Simulation summary

crystal  symmetry  case  functional  configurational energy (C2 ordering taken as zero) [meV/atom]
MgCdZnSe2S  P1  P1 order with 56% unlike pairs  HSE06 hybrid DFT  -0.148
ordered ZnSiP0.5SbAs0.5  P1, No. 1  P1 atomic arrangement with 67% mixed pairs  r2SCAN meta-GGA  -26.32